First-principles data

r2SCAN gives an O atom (bonded to 2 In, 1 Ga and 1 Zn; to 2 In and 1 Ga without the defect; 2.52 Å from the defect) at interstitial H (charge -1; as a hydroxyl; nearest metals Zn at 2.5 Å, Ga at 2.7 Å, Ga at 2.8 Å, Zn at 2.8 Å and In at 2.9 Å) in amorphous InGaZnO₄ quenched at 3 K/ps (remark: such values missed their lab check; a learned potential made the glass; metals trap two of the electrons, and in HSE06 such forms are almost never as stable as charge +1) a ¹⁷O quadrupolar coupling constant C_Q of 2.57 MHz and an asymmetry parameter η of the electric field gradient tensor of 0.61.